| crystal | space group | system | observed | theory | remark | result |
|---|---|---|---|---|---|---|
| fcc Cu | - | - | a = 3.615 Å (polycrystal, electropolished, commercial-purity copper M1, X-ray diffraction) | GGA-PBE | - | mean distance to the nearest neighbour 2.570 Å; lattice constant a 3.635 Å; mean distance from the Cu site to its 12 nearest neighbours 2.570 Å |
| fluorite-type PtGa2 | - | - | a = 5.92 Å (fluorite, 298 K) | GGA-PBEsol | - | mean distance to the nearest neighbour 2.568 Å; lattice constant a 5.931 Å; mean distance from the Ga site to its 4 nearest neighbours 2.568 Å |
| TaNbSe5 (tantalum niobium selenide) | Pm | at the lattice parameters of TaNbS5 | - | GGA-PBE | - | mean distance to the nearest neighbour 2.441 Å; mean distance from the Se site to its first shell of neighbours 2.506 Å |
| Sb2O3 | P-421c | - | - | GGA-PBEsol | doubtful | mean distance to the nearest neighbour 2.023 Å; lattice constant a 7.506 Å; mean distance from the Sb site to its 5 nearest neighbours 2.239 Å |
| CuCrTe2 (copper chromium telluride) | P-4m2 | at the lattice parameters of CuAsTe2 | - | GGA-PBEsol | - | mean distance to the nearest neighbour 2.656 Å; mean distance from the Cr site to its 4 nearest neighbours 2.657 Å |
| PtPdSi2 (platinum palladium silicide) | P21/m | uniaxial strain ∥ [100]: -1.5%, transverse dimensions constant | - | GGA-PBEsol | - | mean distance to the nearest neighbour 2.415 Å; shortest distance from Pt to its first shell of neighbours 2.421 Å; longest distance from Pt to its first shell of neighbours 2.904 Å |
| pyrochlore Cd2Ta2O7 | - | +6.75% shear deformation between [001] and [110] | - | GGA-PBEsol | - | mean distance to the nearest neighbour 2.033 Å; shortest distance from Cd to its first shell of neighbours 2.196 Å; longest distance from Cd to its first shell of neighbours 2.307 Å |
| PtCu4Al2 intermetallic | R3m | uniaxial strain ∥ [0001]: +1.6%, transverse dimensions constant | - | GGA-PBEsol | - | mean distance to the nearest neighbour 2.560 Å; shortest distance from Pt to its first shell of neighbours 2.656 Å; longest distance from Pt to its first shell of neighbours 2.704 Å |